Simulation summary

[PBEsol ΔSCF on r2SCAN+rVV10 geometries] bare Ru(0001) surface, Cl atom (bonded to 3 Ru of the surface) of the adsorbed product of the step MoCl5 → MoCl4* + Cl*, adsorbed at an areal density of 0.99/nm² (remark: its lab check passed, but had no case like this; the product may have lower forms): binding energy of the Cl 2p3/2 photoemission line (zero at the Fermi level, calibrated using one measured line) = 198.90 eV
[r2SCAN ΔSCF on r2SCAN+rVV10 geometries] hydroxylated alpha-phase Al2O3 (0001) with 15.3 × 10¹⁴ bridging OH groups per cm², Cl atom (in AlCl; bonded to Al) of the adsorbed product of the step O-H* + O-AlMeCl* → (O)2AlCl* + CH4 (earlier: AlMe2Cl monomer binds at O-H and loses Me as CH4), adsorbed at an areal density of 0.73/nm² (remark: its lab check passed, but had no case like this; the product may have lower forms): binding energy E_b of the chlorine 2p3/2 level with respect to the vacuum level of the surface without adsorbates (calibrated to one measured line) = 203.22 eV
[RPBE ΔSCF on r2SCAN+rVV10 geometries] bare Mo(110), Cl atom (in Cl4W; bonded to W, and to Mo of the surface; one of 2 alike) of the adsorbed product of the step WCl5 → WCl4* + Cl*, coverage 0.89 per nm² (remark: its lab check passed, but had no case like this; the product may have lower forms): binding energy of the Cl 2p3/2 photoemission line (zero at the Fermi level, calibrated using one measured line) = 199.08 eV
[r2SCAN ΔSCF on r2SCAN+rVV10 geometries] hydroxylated α-cristobalite SiO2(101) (single silanols, 4.9 OH/nm²), Cl atom (in Cl2HMoO2; bonded to Mo; accepting an H bond from O; one of 2 alike) of the adsorbed product of the step O-MoOCl3* + H2O → O-MoOCl2(OH)* + HCl (earlier: MoOCl4 binds at O-H and loses Cl as HCl), adsorbed at an areal density of 0.61/nm² (remark: its lab check passed, but had no case like this; the product may have lower forms): binding energy E_b of the chlorine 2p3/2 level with respect to the vacuum level of the surface without adsorbates (calibrated to one measured line) = 204.41 eV
[PBEsol ΔSCF on r2SCAN+rVV10 geometries] bare Si(100) p(2×2) surface with tilted dimers, Cl atom (bonded to Si; Cl-Si 2.26 Å) of intact adsorbed Si2Cl6, adsorbed at an areal density of 0.85/nm² (remark: its lab check passed, but had no case like this; at best metastable, as a reacted form is lower): binding energy E_b of the chlorine 2p3/2 level with respect to the vacuum level of the surface without adsorbates (calibrated to one measured line) = 203.12 eV
[r2SCAN ΔSCF on r2SCAN+rVV10 geometries] clean amorphous InGaZnO4, Cl atom (bonded to Ta; Cl-Ta 2.32 Å) of intact adsorbed TaCl5, adsorbed at an areal density of 0.86/nm² (remark: its lab check passed, but had no case like this; one small patch, and a learned potential made the glass; partly dissociated, with a bond stretched by over 18%; a bond of the surface opens): binding energy E_b of the chlorine 2p3/2 level with respect to the vacuum level of the surface without adsorbates (calibrated to one measured line) = 204.51 eV
[PBEsol ΔSCF on r2SCAN+rVV10 geometries] bare Ir(111), Cl atom (in Cl2Si; bonded to Si) of reacted SiH2Cl2 (split into Cl2Si (on Ir) and 2 × H (on Ir)), coverage 0.98 per nm² (remark: its lab check passed, but had no case like this; other products may be lower): binding energy of the Cl 2p3/2 photoemission line (zero at the Fermi level, calibrated using one measured line) = 199.05 eV